Simulation summary

Q: What does PBEsol give for KLiNb₂O₆ (No. 5) (+2.4% biaxial strain in the (001) plane, other dimensions held)?
A: The energy difference ΔE with respect to the unstrained lattice is 10.20 meV atom⁻¹ and the average in-plane normal stress (+ tensile, − compressive) is 5.042 GPa.

Task: estimate the PET-OMat-S+D3(BJ) (machine-learned potential) result for a sheet of Pt₃SeS₅ (+1.5% biaxial strain in its plane).
Answer: energy difference ΔE with respect to the unstrained lattice 5.164 meV atom⁻¹ and mean normal membrane stress (tension positive) 1.445 N/m